Compound & Space group & Case & Theory & Remark & Result \\
\hline
hafnium gallium nitride (Hf$_{10}$Ga$_6$N) & P$\bar{3}$1m & - & r2SCAN meta-GGA & - & density of states N(E) averaged over approximately E$_F$ ± 0.4 eV 0.606 states/eV per atom \\
Mn-Pt compound Mn$_5$Pt & Pmmm & - & r2SCAN meta-GGA & doubtful: a missing or small moment may come from starting with too little spin, or none & heat of formation 0.42 eV atom⁻¹ \\
lanthanum cobalt chromium oxide (La$_2$CoCrO$_6$) & R$\bar{3}$ & - & DFT (PBEsol) & - & cell volume per atom 11.1 Å³ per atom \\
ordered GeS$_{0.25}$Se$_{0.25}$Te$_{0.5}$ & R3m & R3m ordering, 20% unlike pairs & r2SCAN meta-GGA & - & cell volume per atom 25.0 Å³ per atom \\
CsRbZnFeH$_6$ & P3m1 & - & DFT-LDA & doubtful: it includes the strain energy of another functional's geometry & heat of formation -0.34 eV atom⁻¹ \\
SnInSbTe$_4$ & - & nanosheet & TASK & doubtful & E$_{vac}$ − E$_{CBM}$ 4.57 eV \\
C$_{18}$H$_8$B$_2$N$_4$O$_4$ & P$\bar{1}$ & at 2 GPa & optB86b-vdW & doubtful & m$_e$* 2.20 m_0 \\
CsRbNaYCl$_6$ & F$\bar{4}$3m & - & DFT-LDA & - & cell volume per atom 27.3 Å³ per atom \\
titanium cobalt nickel germanide (TiCoNi$_2$Ge$_2$) & P4mm & on the lattice of TiPdNi2Ge2 & HISS & - & density of states N(E) averaged over approximately E$_F$ ± 0.2 eV 0.288 states/eV per atom; spin polarization ratio near the Fermi energy -26.90 %; largest atomic spin magnetic moment 2.457 μB \\
BaLaNO & Pca2$_1$ & - & CAM-B3LYP & - & theoretical smallest direct gap 4.955 eV \\
Nb-Mo-Ru-Ag compound Nb$_2$MoRu$_4$Ag & P4/mmm & -2% biaxial strain in the (001) plane & DFT (PBEsol) & - & cell volume per atom 15.0 Å³ per atom \\
Sn5Pb3Si2 & Imm2 & -4.5% biaxial strain in the (010) plane & DFT (PBEsol) & - & density of states N(E) averaged over approximately E$_F$ ± 0.2 eV 0.231 states/eV per atom; average in-plane normal stress (+ tensile, − compressive) -2.532 GPa \\